DFT results

Cd$_{3}$SSe$_{2}$ (P3m1) | r²SCAN+D3(BJ)-ATM | V/N 27.3 A^3/atom
ZrIrAl (P63/mmc) | PBEsol | V/N 17.0 A^3/atom